Simulation summary

[r²SCAN] α-Al2O3 [R-3c], Cl on O's site next to Cl on O's site, charge 0, atom: Al with 4 O at 1.78 to 1.93 Å and 2 Cl at 2.28 to 2.30 Å, 2.3 Å from the defect (remark: leaves out electrons in basins with no nucleus): ground-state q_Bader(Al) = 2.49 e, Al Bader charge variation ΔQ with respect to the perfect lattice = -0.02 e